DFT results

We ran B2GP-PLYP-D3(BJ)//ωB97X-D3(BJ) on the gas-phase dissociative electron attachment e⁻ + Al(EtCp) → Al + EtCp⁻ (remark: not checked against measurements) and found that its thermochemical threshold Eth(0 K) is 2.20 eV.

We ran scalar-relativistic MP2 on a two-atom system of uncharged Cu and Rh in free space (lowest electronic state found, spin-unrestricted) (remark: less sure, as one determinant describes the pair poorly; unlike r2SCAN's) and found that its net number of unpaired electrons at 0.5 Å is 2.

We ran ωB97M-V//ωB97X-D3(BJ) on the Co⁻ + H channel of DEA to gaseous CoH (remark: not checked against measurements; the double hybrid and the other functionals disagree) and found that its thermochemical threshold Eth(0 K) is 1.83 eV.

When monoclinic ZrO₂, space group P21/c, doped with boron (12.5% of cation sites) and containing 3.12% compensating oxygen vacancies (stress-free, one quasi-random Zr28B4O62 cell) is calculated with r²SCAN+rVV10, the effective coordination of B atoms is 3.0, the mean bond length at B sites is 1.383 Å, the effective coordination of Zr atoms is 6.5, the mean bond length at Zr sites is 2.132 Å, the effective coordination of O atoms is 2.9 and the mean bond length at O sites is 1.983 Å.

We ran PBEsol on rescaled r²SCAN geometries on Cᵢ diffusion in W (space group Im-3m) (remark: the same calculation in r2SCAN missed its lab check on diffusivities) and found that its activation barrier for 3D migration neglecting zero-point vibrational energy is 1.53 eV and its migration energy Em for three-dimensional diffusion including r2SCAN ZPE is 1.48 eV.

We ran PBEsol ΔSCF on r²SCAN+rVV10 geometries on a surface O atom (bonded to Hf, and to Ta of the adsorbate; accepting an H bond from O; 0.1 Å below the adsorbate-free surface's top heavy atom) beside intact adsorbed TaCl5 on amorphous HfO₂ bearing 6.7 OH groups per square nanometer (coverage 0.84 per nm²) (remark: its lab check passed, but had no case like this; one small patch, and a learned potential made the glass; a bond of the surface opens) and found that its O 1s XPS binding energy referred to the vacuum level of the surface before adsorption and calibrated to a single measured peak is 535.11 eV and its O 1s binding energy shift relative to the substrate peak is 0.60 eV.

We ran B2GP-PLYP-D3(BJ)//ωB97X-D3(BJ) on the gas-phase dissociative electron attachment e⁻ + MoF5(SH) → MoF5⁻ + SH (remark: not checked against measurements) and found that its thermochemical threshold Eth(0 K) is -1.78 eV.

We ran scalar-relativistic LDA on a two-atom system of uncharged Ca and Ga in free space (lowest electronic state found, head-on collision, by centre-of-mass energy) (remark: not checked against measurements) and found that its r_min at 1000 eV is 0.520 Å and its r_min at 3000 eV is 0.3522 Å.